Simulation summary

HSE06 on r2SCAN geometries run on amorphous mixed oxide of indium, gallium and zinc in the atomic proportions 2:1:1, O atom (neighbours Ga at 1.87 Å (which has 5 O), In at 2.09 Å (4 O), In at 2.19 Å (5 O); 1.52 Å from the defect) at an O vacancy (charge +2; the missing O was bonded to 2 In, 1 Ga and 1 Zn; nearest metals In at 2.1 Å, Zn at 2.4 Å, Ga at 2.4 Å, In at 2.7 Å and In at 3.5 Å) (remark: such values missed their lab check; a learned potential made the glass; the structure isn't a minimum in HSE06) finished: quadrupole coupling C_Q of ¹⁷O = 5.16 MHz, field-gradient asymmetry η = 0.57
rev-vdW-DF2//r2SCAN+rVV10 run on copper (110) surface, bare before adsorption, with 16.7 × 10¹⁴ O atoms/cm² adsorbed, removal of one surface atom as Cu(g), 0.72 nm^2 surface supercell (remark: not checked against measurements; a rebuilt layer, which a real surface needn't reach; an upper bound; r2SCAN+rVV10's magnetism here may be an artefact) finished: removal energy (at the easiest site found, with any ligands taken from the surface) = 3.93 eV
r2SCAN+rVV10 run on α-cristobalite SiO₂(101) with a single-silanol density of 4.9 × 10^14 cm⁻², etch step (*O)3Si(OH) + HF(g) → (*O)2SiF(OH) + *OH (HF breaking the Si-O back bond, with a neighbouring group of the surface as the proton's relay), 1.63 nm^2 surface supercell finished: zero-point correction to the activation barrier (from the adsorbed state) = -0.04 eV, zero-point correction to the transition-state energy (relative to the separated reactants) = 0.05 eV, zero-point correction to the adsorption energy before reaction = 0.09 eV, zero-point correction to the reaction energy (from the separated reactants to the product) = 0.09 eV
r2SCAN+rVV10//rev-vdW-DF2 run on CH₃NH₂* → CH₃* + NH₂* on Co/Si-terminated CoSi₂(110) (remark: not checked against measurements) finished: reaction energy (each species adsorbed separately) = -0.86 eV
rev-vdW-DF2 run on Pt₂Si(103) surface (I4/mmm), outer planes as cut: Pt/Pt/Si/Pt at depths of 0.0/0.9/1.3/1.8 Å, axes: 4.0 × 4.0 × 6.0 Å (remark: not checked against measurements) finished: surface energy (at mid-range chemical potentials) = 1.94 J/m2, surface energy (Si-poor limit) = 1.72 J/m2, surface energy (Si-rich limit) = 2.16 J/m2
DFT (r2SCAN) run on amorphous mixed oxide of indium, gallium and zinc in the atomic proportions 3:2:1, O atom (bonded to 1 In, 2 Ga and 1 Zn; 3.14 Å from the defect) at an O vacancy holding two H (charge +2; as one H on metal and a hydroxyl; the missing O was bonded to 2 In and 1 Zn; nearest metals In at 1.9 Å, Zn at 2.3 Å, In at 2.6 Å, Ga at 2.9 Å and Ga at 3.3 Å) (remark: such values missed their lab check; a learned potential made the glass) finished: quadrupole coupling C_Q of ¹⁷O = -2.65 MHz, field-gradient asymmetry η = 0.88
PBE0-D3(BJ) on r2SCAN+rVV10 geometries run on hydrogenated amorphous silicon carbonitride (SiCN:H) with 39% H (modelled as Si36N22C28H54), reaction Si-N + H2O → Si-OH + H-N of one molecule with one Si-N bond, at one 1.77 Å bond picked for a low transition state, with the attacked Si bonded to 2 N and 2 C, and the leaving N to 1 H and 2 Si at angles of 116° and 118° to the bond (remark: the same calculation in r2SCAN+rVV10 missed its lab check on reaction energies; the glass is a bond-switching model) finished: reaction energy (from the free gas and the empty glass, negative if favourable) = -1.00 eV
LAK on r2SCAN geometries run on InGaZnO₄ (space group R3m) with 6.25% Ge substitution on the Zn sublattice (7.7×10²⁰ cm⁻³), gallium and zinc occupying different crystal layers, neutral dopant superlattice, r2SCAN cell parameters of the undoped host, SOC excluded (remark: the same calculation in HSE06 missed its lab check) finished: calculated change in the band gap (undoped host with as many electrons in jellium) = 0.020 eV, rise of the absorption edge (undoped host with as many electrons in jellium) = 1.433 eV, optical effective mass (undoped host with as many electrons in jellium) = 0.496 m_e, unscreened plasma energy (undoped host with as many electrons in jellium) = 2.06 eV
hybrid DFT (HSE06) run on Nb on Zr's site in free-standing monolayer 1T-ZrSe2 (remark: such sites, shapes and spins missed their lab check) finished: Bader charge of the Nb atom (charge -1) = 1.57 e, net spin moment (charge -2) = 3 μB, distance from the Nb atom to its nearest neighbour, Se (charge -2) = 2.70 Å, Bader charge of the Nb atom (charge -2) = 1.44 e
rev-vdW-DF2 run on Ni(iPr-dad)2 adsorbed on Si-terminated NiSi2(111), iPr-dad: 1,4-diisopropyl-1,4-diazabutadiene (remark: this method missed its lab check) finished: adsorption energy (negative if bound) = -1.28 eV, formation energy (against Ni(s), CH4(g), NH3(g) and H2(g)) = 14.47 eV
LAK on r2SCAN geometries run on amorphous Ga2O3, O atom (bonded to 3 Ga; 3.16 Å from the defect) at interstitial H (charge -1; as a hydroxyl; nearest metals Ga at 2.5 Å, Ga at 2.5 Å, Ga at 2.8 Å, Ga at 3.0 Å and Ga at 3.0 Å) (remark: such values missed their lab check; a learned potential made the glass; metals trap two of the electrons, and in HSE06 such forms are almost never as stable as charge +1; includes a lasting rearrangement of the glass) finished: quadrupole coupling C_Q of ¹⁷O = 5.39 MHz
B3LYP-D4/C-PCM with no outer waters run on aqueous [Pb(C6H4O2)(H2O)2], distorted seesaw, singlet, ligand bound by 2 phenolic O; ligand, in any protonation state: catecholate finished: bond length from Pb to the ligand's phenolic O = 2.272 Å, bond length from Pb to water = 2.705 Å
DFT (r2SCAN) run on RhAl (Pm3̄m), slip by [001] on (110), 2% biaxial tensile strain in the plane finished: slip vector length = 3.038 Å
rev-vdW-DF2//r2SCAN+rVV10 run on amorphous Si3N4 with 4.3 NH2 and 4.3 NH per nm², reaction [C2H2N3]* + HfCp(NMe2)3 → NMe2* + [C2H2N3]Hf(C5H5)(NMe2)2 (HfCp(NMe2)3 = (cyclopentadienyl)tris(dimethylamido)hafnium) at a full inhibitor layer of 1,2,4-triazole (bound by triazole + NH2* → C2H2N3* + NH3; 3.4 per nm²), less one molecule per cell,, 1.16 nm² cell (remark: not checked against measurements; its edge-sharing tetrahedra may be unusually reactive; one patch of a glass that a learned potential made; the slab has a lower form) finished: reaction energy (from the separated reactants to the adsorbed products) = -1.21 eV, reaction energy (from the separated reactants to the separated products) = -0.72 eV
a collision-limit estimate on PBE0-D3(BJ) with Lindemann falloff run on gas-phase reaction C6H6 → cyclo[CCHCHCHCHCH] + H (remark: not checked against measurements) finished: log10 of an upper bound on the rate constant in s⁻¹ (300 °C, in 100 Pa of N2) = -23.9
LAK on r2SCAN geometries run on low-density a-InGaZnO₄ (ρ = 5.53 g/cm³), In atom (bonded to 5 O; to 6 O without the defect; 2.23 Å from the defect) at an O vacancy (charge +2; the missing O was bonded to 3 In and 1 Zn; nearest metals In at 2.2 Å, In at 2.4 Å, In at 2.8 Å, In at 3.3 Å and Zn at 3.5 Å) (remark: such values missed their lab check, which had only other elements; a learned potential made the glass; includes a lasting rearrangement of the glass) finished: quadrupole coupling C_Q of ¹¹⁵In = 373 MHz